Simulation summary

* Ca4AgInN2 (Amm2): DFT (r2SCAN) calculated band gap 0.00 eV
* KEuPS4 (P2_1/m): r2SCAN+rVV10 calculated band gap 0.42 eV